r2SCAN+rVV10 run on Mg(HSO4)2·H2O [P2_1/c] finished: computed least direct gap = 6.73 eV